Within DFT-PBEsol, AuIn2Ni2 (P3m1, #156) is found to have a bulk modulus of 128 GPa.

Within MACE-MPA-0 (machine-learned potential), B2LaNi2 (C2/c, #15) is found to have a bulk modulus of 116 GPa.

TiAgCu4 (F-43m) was studied in DFT-PBEsol, where its bulk modulus equals 158 GPa.

Al4Cl4S3Se (P1, #1) was studied in MACE-MPA-0+D3(BJ) (machine-learned potential), where its bulk modulus equals 17 GPa.

ordered Ba0.5Sr0.5BrI (Imma, #74) was studied in DFT-PBEsol, where its bulk modulus equals 27 GPa.

HfLi4S4 (I-42m, #121) was studied in PBEsol+SOC, where its bulk modulus equals 26 GPa.

Al6FeMn3 (Amm2, #38) was studied in DFT (r2SCAN) (remark: doubtful: it relaxed to a cell whose proportions differ from the given one's by over 8%), where its bulk modulus equals 109 GPa.

Within hybrid DFT (HSE06), CaIrMnSi2 (I-4m2, #119) is found to have a bulk modulus of 91 GPa.

Within HSE12, LaPdTe (P-6m2, #187) is found to have a bulk modulus of 84 GPa.

VTaNbC3 (Imm2) was studied in DFT-PBEsol, where its bulk modulus equals 323 GPa.

InNaSTe (Cc, #9) was studied in MACE-MPA-0 (machine-learned potential), where its bulk modulus equals 25 GPa.

Within DFT-PBEsol, NiSiZn (Imma, #74) is found to have a bulk modulus of 139 GPa.

CaCu2SSe3Sn (Cm, #8) was studied in MACE-MPA-0 (machine-learned potential), where its bulk modulus equals 46 GPa.

Within EAM (force field), CoNi3Zr8 (P422, #89) is found to have a bulk modulus of 124 GPa.

Within DFT-PBEsol, CaGeMg (P4/nmm, #129) is found to have a bulk modulus of 48 GPa.

Within Stillinger-Weber (force field), ordered Hg0.5Zn0.5Se (P63mc, #186) is found to have a bulk modulus of 59 GPa.

Within DFT-PBEsol, AuCoTe2 (P63/mmc, #194) is found to have a bulk modulus of 75 GPa.

CGeSi8 (R3m, #160) was studied in DFT-PBEsol, where its bulk modulus equals 96 GPa.

Within PET-MAD-S 1.6 (machine-learned potential), Al2BaCu2Mg (P-3m1, #164) is found to have a bulk modulus of 55 GPa.

Within DFT (r2SCAN), ordered Sn0.25Si0.75 (Fmm2, #42) is found to have a bulk modulus of 72 GPa.

Within PET-OMAD-S (machine-learned potential), AlZnZr2 (Cmmm, #65) is found to have a bulk modulus of 102 GPa.

Within MACE-MPA-0 (machine-learned potential), CrPb4 (Im-3m, #229) (remark: not the ground state) is found to have a bulk modulus of 31 GPa.

CaCuY2 (P4/mmm, #123) was studied in SevenNet-0 (machine-learned potential), where its bulk modulus equals 39 GPa.

Within SevenNet-l3i5 (machine-learned potential), BaY2O4 (Fd-3m) is found to have a bulk modulus of 103 GPa.

Within rVV10, Ga2S5Zn2 (P-3m1, #164) is found to have a bulk modulus of 48 GPa.

Within DFT (r2SCAN), CuGa2Ni2RuTa2 (C222, #21) is found to have a bulk modulus of 209 GPa.

Ag2S3Si (Cmc21, #36) was studied in DFT-PBEsol, where its bulk modulus equals 64 GPa.

Within DFT-PBEsol, CsH2KPd (I4mm, #107) is found to have a bulk modulus of 15 GPa.

ordered Cs2NaAs0.5P0.5 (P-6m2, #187) was studied in PET-OMat-S+D3(BJ) (machine-learned potential), where its bulk modulus equals 11 GPa.

IrNbNiZn (I-4m2, #119) was studied in SevenNet-l3i5 (machine-learned potential), where its bulk modulus equals 197 GPa.

AuGeSb (P3m1, #156) was studied in DFT (r2SCAN), where its bulk modulus equals 82 GPa.

Within rVV10, ordered SbSeI0.5Cl0.5 (C2/m, #12) is found to have a bulk modulus of 27 GPa.